{"formula": "h-BN", "sg": "P63/mmc", "case": "B on N's site next to Mg on B's site, at the measured lattice, charge +2, spin 1/2, about Cs symmetry", "xc": "r2SCAN on HSE06 geometries", "total spin population on the B atoms [electrons]": 0.74, "total spin population on the Mg atoms [electrons]": 0.07, "total spin population on the N atoms [electrons]": 0.19}